Calculated properties

[harmonic transition-state theory on rev-vdW-DF2] formation of 2 SiH3* from Si2H6* on Ru(0001) with acac preadsorbed at an areal density of 1.9 nm⁻², 1.59 nm² cell, acac: acetylacetonate (remark: this method missed its lab check on clean surfaces' barriers; the barrier may be too high, as the path starts above the reactants' lowest state; an earlier saddle may be higher): log10 of the reactive sticking coefficient at 300 °C, neglecting site blocking by the layer = 0.0
[harmonic transition-state theory on rev-vdW-DF2] reaction Ru(acac)2(CO)2* → Ru(acac)(CO)2* + acac* on Al-terminated RuAl(100) precovered with 1.9 acac per nm², 1.61 nm² cell, acac: acetylacetonate (remark: this method missed its lab check on clean surfaces' barriers; the barrier may be far too high, as the path may not begin at the reactant's lowest pose; any barrier to entering the layer is left out; may be too fast, as any rise to the separated fragments isn't counted): log10 of the reactive sticking coefficient at 300 °C, neglecting site blocking by the layer = 0.0
[harmonic transition-state theory on optB88-vdW//rev-vdW-DF2] reaction SiH2Cl2* → SiH2Cl* + Cl* on Si-terminated NiSi2(111) precovered with 8.7 Cl per nm², surface cell area 1.15 nm² (remark: the same calculation in rev-vdW-DF2 missed its lab check on clean surfaces' barriers; the barrier may be too high, as the path starts above the reactants' lowest state; the surface itself rearranges; the layer rearranges into a higher form than its reference, and a lower one may exist): log10 of the reactive sticking coefficient at 300 °C, neglecting site blocking by the layer = -29.1
[harmonic transition-state theory on optB88-vdW//rev-vdW-DF2] reaction Mo((CH3)3CN)2(N(CH3)2)2* → Mo((CH3)3CN)2(CH3NCH2)(N(CH3)2)* + H* on Mo(321) precovered with 1.8 (CH3)3CN per nm², surface cell area 1.67 nm² (remark: the same calculation in rev-vdW-DF2 missed its lab check on clean surfaces' barriers; may be too fast, as any rise to the separated fragments isn't counted): log10 of the reactive sticking coefficient at 300 °C, neglecting site blocking by the layer = 0.0
[harmonic transition-state theory on RPBE//rev-vdW-DF2] reaction Ir(cod)(Cp)* → Ir(cyclo[CCH2CH2CHCHCH2CH2CH])(Cp)* + H* on Ir(211) precovered with 5.5 H per nm², 1.82 nm² cell, cod: 1,5-cyclooctadiene (remark: the barrier may be far too high, as the path may not begin at the reactant's lowest pose; may be too fast, as any rise to the separated fragments isn't counted): log10 of the reactive sticking coefficient at 300 °C, neglecting site blocking by the layer = -15.2
[harmonic transition-state theory on RPBE//rev-vdW-DF2] reaction HCl* → Cl* + H* on Si-terminated MnP-type RhSi(011) (axes b < a < c) precovered with 8.8 Cl per nm², surface cell area 1.58 nm² (remark: the saddle has no imaginary mode on a rigid slab; any barrier to entering the layer is left out): log10 of the reactive sticking coefficient at 300 °C, neglecting site blocking by the layer = -13.9
[harmonic transition-state theory on RPBE//rev-vdW-DF2] reaction SiCl4* → SiCl3* + Cl* on Si-terminated CoSi2(111) precovered with 9.0 Cl per nm², surface cell area 1.12 nm² (remark: the barrier may be too high, as the path starts above the reactants' lowest state; the saddle has no imaginary mode on a rigid slab; the surface itself rearranges; the layer rearranges into a higher form than its reference, and a lower one may exist; may include a further rebuilding of the surface; the saddle is mainly another motion than the bond's breaking; may be too fast, as any rise to the separated fragments isn't counted): log10 of the reactive sticking coefficient at 300 °C, neglecting site blocking by the layer = -43.6
[harmonic transition-state theory on RPBE//rev-vdW-DF2] reaction Cu(hfac)(cod)* → Cu(hfac)* + cod* on Al-terminated θ-CuAl2(001) precovered with 1.6 CH3CH(CH2)CH3 per nm², 1.83 nm² cell, cod: 1,5-cyclooctadiene, hfac: hexafluoroacetylacetonate (remark: the layer has a lower arrangement that the search missed; the saddle has no imaginary mode on a rigid slab; the surface itself rearranges; the layer rearranges into a lower form than its reference; may be too fast, as any rise to the separated fragments isn't counted; further bonds break past the saddle): log10 of the reactive sticking coefficient at 300 °C, neglecting site blocking by the layer = -9.5
[harmonic transition-state theory on RPBE//rev-vdW-DF2] splitting of SiH3N(CH3)2* into N(CH3)2* and SiH3* on the silicon-terminated (10-12) face of TaSi2 already carrying 7.9 adsorbed chlorine atoms per square nanometer, surface cell area 1.53 nm² (remark: the layer has a lower arrangement that the search missed; the surface itself rearranges; the layer rearranges into a higher form than its reference, and a lower one may exist; may include a further rebuilding of the surface; any barrier to entering the layer is left out; may be too fast, as any rise to the separated fragments isn't counted): log10 of the reactive sticking coefficient at 300 °C, neglecting site blocking by the layer = -22.0
[harmonic transition-state theory on RPBE//rev-vdW-DF2] dissociation of MoBr4* into MoBr3* and Br* on the Si-terminated (112) surface of tetragonal MoSi2 precovered with 6.5 Br atoms/nm², surface cell area 1.24 nm² (remark: the layer has a lower arrangement that the search missed; the saddle has no imaginary mode on a rigid slab; the surface itself rearranges; the layer rearranges into a higher form than its reference, and a lower one may exist; getting through the layer probably has a higher barrier; may be too fast, as any rise to the separated fragments isn't counted): log10 of the reactive sticking coefficient at 300 °C, neglecting site blocking by the layer = -45.4
[harmonic transition-state theory on rev-vdW-DF2] the reaction Rh(Me-amd)(CO)2* → Rh(CH3NC(CH3)NCH2)(CO)2* + H* on Rh(111) precovered with 7.6 CO per nm², 1.57 nm² cell, Me-amd: N,N'-dimethylacetamidinate (remark: this method missed its lab check on clean surfaces' barriers; any barrier to entering the layer is left out; may be too fast, as any rise to the separated fragments isn't counted): log10 of the reactive sticking coefficient at 300 °C, neglecting site blocking by the layer = 0.0
[harmonic transition-state theory on RPBE//rev-vdW-DF2] WO2Cl2* → WO2Cl* + Cl* on H-precovered, Si-terminated tetragonal WSi2(112) (7.2 H/nm²), surface cell area 1.24 nm² (remark: the saddle has no imaginary mode on a rigid slab; the layer rearranges into a higher form than its reference, and a lower one may exist; may be too fast, as any rise to the separated fragments isn't counted): log10 of the reactive sticking coefficient at 300 °C, neglecting site blocking by the layer = -1.5
[harmonic transition-state theory on optB88-vdW//rev-vdW-DF2] reaction Ni(iPr-dad)2* → Ni(CH3CH(CH3)NCHCHNC(CH3)CH3)(iPr-dad)* + H* on Al/Ni-terminated NiAl(110) precovered with 1.8 CH3CH(CH2)CH3 per nm², 1.64 nm² cell, iPr-dad: 1,4-diisopropyl-1,4-diazabutadiene (remark: the same calculation in rev-vdW-DF2 missed its lab check on clean surfaces' barriers; any barrier to entering the layer is left out; may be too fast, as any rise to the separated fragments isn't counted): log10 of the reactive sticking coefficient at 300 °C, neglecting site blocking by the layer = 0.0
[harmonic transition-state theory on optB88-vdW//rev-vdW-DF2] the reaction TiCl4* → TiCl3* + Cl* on Al-terminated γ-TiAl(110) precovered with 8.8 Cl per nm², 1.37 nm² cell (remark: the same calculation in rev-vdW-DF2 missed its lab check on clean surfaces' barriers; the layer has a lower arrangement that the search missed; the surface itself rearranges; the layer rearranges into a higher form than its reference, and a lower one may exist; the search may have missed a lower arrangement of the layer; may include a further rebuilding of the surface; the layer is metastable; only an estimate, as no saddle converged; may be too fast, as any rise to the separated fragments isn't counted): log10 of the reactive sticking coefficient at 300 °C, neglecting site blocking by the layer = -24.6
[harmonic transition-state theory on rev-vdW-DF2] reaction Ni(iPr-amd)2* → Ni(iPr-amd)* + iPr-amd* on Ni/Si-terminated NiSi(111) precovered with 2.6 Si per nm², 1.54 nm² cell, iPr-amd: N,N'-diisopropylacetamidinate (remark: this method missed its lab check on clean surfaces' barriers; the path may rise further; only an estimate, as no saddle converged; may be too fast, as any rise to the separated fragments isn't counted): log10 of the fraction of gas-phase collisions with the surface that lead to reaction at 300 °C = 0.0
[harmonic transition-state theory on r²SCAN+rVV10//rev-vdW-DF2] adsorbed SiH3N(CH3)2 splitting into adsorbed N(CH3)2 and adsorbed SiH3 on the Si-terminated (110) facet of Mo3Si, precovered with 3.7 PF3 nm⁻², surface cell area 1.35 nm² (remark: the same calculation in rev-vdW-DF2 missed its lab check on clean surfaces' barriers; may be too fast, as any rise to the separated fragments isn't counted): log10 of the reactive sticking coefficient at 300 °C, neglecting site blocking by the layer = -5.0